Calculated properties

## HfRuGe (P-6m2), on the lattice of NbRuGe
DFT (LDA) results
density of states within about 0.2 eV of the Fermi level: 0.732 states/eV per atom
mean Fermi velocity: 4.488 10⁵ m/s

## Sr$_{2}$ScPt$_{4}$Ga$_{3}$ (No. 115)
mBEEF results
density of states within about 0.2 eV of the Fermi level: 0.452 states/eV per atom

## Sc$_{4}$Zr$_{2}$Al$_{2}$SiC (No. 139), ε_[100] = -3.6%, uniaxial
DFT (LDA) results
density of states within about 0.2 eV of the Fermi level: 0.487 states/eV per atom

## Zr$_{3}$Ir$_{2}$Cu (No. 65)
DFT (r2SCAN) results
density of states within about 0.2 eV of the Fermi level: 0.581 states/eV per atom

## VClBr$_{3}$ (No. 31), at p = 2 GPa
rev-vdW-DF2 results
density of states within about 0.2 eV of the Fermi level: 0.876 states/eV per atom
spin polarisation near the Fermi level: 100 %
largest spin moment on one atom: 1.006 μB

## NbMoWSSe$_{5}$ (No. 8), ε$_{biax}$ = +3.6% in the (001) plane
TM results
density of states within about 0.2 eV of the Fermi level: 0.325 states/eV per atom

## Ta$_{3}$MoN$_{2}$ (No. 156), ε$_{biax}$ = -3% in the (0001) plane
hybrid DFT (HSE06) results
density of states within about 0.2 eV of the Fermi level: 0.399 states/eV per atom
energy relative to the unstrained cell: 20.40 meV/atom
mean in-plane stress, positive in tension: -7.383 GPa

## Co2S (Cmcm)
DFT (LDA) results
density of states within about 0.2 eV of the Fermi level: 0.968 states/eV per atom